DFT-r2SCAN predicts that cubic CsAg3Cd4F12 (Im-3, #204) has an E_form of -2.11 eV/atom.

DFT-r2SCAN predicts that monoclinic La3CoGe3 (C2/m, #12) has an E_form of -0.76 eV/atom.